Computed values

[r2SCAN] Sr2PtAuIn4 (Amm2): product of resistivity and electron mean free path along the least favourable axis = 23.5 ×10⁻¹⁶ Ω m²
[r²SCAN+rVV10 shifted to the HSE06 gap] Ag3TlNa2Br6 (C2/m, no. 12): real part of the refractive index for E ∥ b at 589 nm = 2.14, refractive index at 589 nm for light polarized at 34° to a = 2.15, principal index of refraction at λ = 589 nm with vibration direction 46° from c = 2.18
[r²SCAN+rVV10] C4H12BN (P-1, no. 2): formation energy per atom = -0.2 eV per atom
[r2SCAN] Pt3NiFe4 (C2/m, no. 12): nearest-neighbour bond length d(Fe–Ni) = 2.58 angstrom, nearest-neighbour bond length d(Fe–Pt) = 2.58 angstrom
[r²SCAN+rVV10] C18H16FN (P-1, no. 2): per-atom electron population of the occupied F(2p) states = 5.2, occupied F 2p band center relative to the valence band maximum = -6.66 eV
[r2SCAN] ZrCu2Tl2Se4 (C2/m, no. 12): effective mass of holes in the b direction = 0.35 m0, hole mass along the a-axis = 1.4 m0, hole effective mass mh* normal to the (001) plane = 25 m0
[r2SCAN] GaCuNiLa (R3m, no. 160): bare intraband plasma frequency ħω_p = 4.53 eV, minimum Drude plasma frequency over polarization directions = 2.95 eV, lowest bulk plasmon energy = 12.54 eV, Q_LSP (−ε′/ε″) at 633 nm = 0.36, solar-weighted absorptance of an optically thick sample = 39 %, visible transmittance T_vis at a film thickness of 10 nm = 33 %
[r2SCAN] Zr2RuB6 (Pbam): mean atoms-in-molecules (AIM) charge on Zr = 1.78 e, mean atoms-in-molecules (AIM) charge on Ru = -0.07 e, mean atoms-in-molecules (AIM) charge on B = -0.58 e
[r2SCAN] Rh2MgSrGe2 (P4mm, no. 99): average volume of strontium atoms by Bader partitioning = 20.8 Å^3, average volume of magnesium atoms by Bader partitioning = 12.2 Å^3, average volume of rhodium atoms by Bader partitioning = 19.4 Å^3, average volume of germanium atoms by Bader partitioning = 25.9 Å^3
[r2SCAN] Pt5PdTi2 (Pbam, no. 55): EFG Vzz (Ti) = -0.27 ×10²¹ V/m², asymmetry parameter η of the Ti EFG tensor = 0.48, Ti quadrupolar coupling magnitude = 1.64 MHz, highest Ti NQR frequency = 0.343 MHz, EFG Vzz (Pd) = -5.84 ×10²¹ V/m², asymmetry parameter η of the Pd EFG tensor = 0.03
[r²SCAN+rVV10] NpHo3Cs3S8 (R-3m, no. 166): mean atoms-in-molecules (AIM) charge on Cs = 0.81 e, mean atoms-in-molecules (AIM) charge on Ho = 1.97 e, mean atoms-in-molecules (AIM) charge on Np = 2.04 e, mean atoms-in-molecules (AIM) charge on S = -1.30 e
[r²SCAN shifted to the HSE06 gap] CrRaTeO6 (C2, no. 5): principal index of refraction at λ = 589 nm with vibration direction 26° from c = 1.88, principal refractive index at 589 nm (11° from b) = 1.99, refractive index at 589 nm for light polarized at 29° to a = 2.03
[r2SCAN] Sn2PdBaSi (I4mm, no. 107): mean atoms-in-molecules (AIM) charge on Ba = 1.25 e, mean atoms-in-molecules (AIM) charge on Pd = -0.91 e, mean atoms-in-molecules (AIM) charge on Sn = 0.04 e, mean atoms-in-molecules (AIM) charge on Si = -0.42 e
[r2SCAN] Cu2Rh5Cr (I4/mmm, no. 139): plasma frequency ωp = 5.30 eV, √⟨v_F²⟩ = 4.02 ×10⁵ m/s, ρ0 × λ = 7.57 ×10⁻¹⁶ Ω m², minimum plasma energy ħω_p = 4.78 eV, largest principal plasma frequency = 5.54 eV, figure of merit ρλ along the optimal transport axis = 6.97 ×10⁻¹⁶ Ω m²
[r2SCAN] Y2Ir3Si (P63/mmc): Y 4d PDOS at EF (states/eV/Y atom) = 0.37, Ir 5d PDOS at EF (states/eV/Ir atom) = 0.55, Si 3p PDOS at EF (states/eV/Si atom) = 0.38
[r2SCAN] SnSbP2 (R-3m, no. 166): volume per atom = 22 Å^3/atom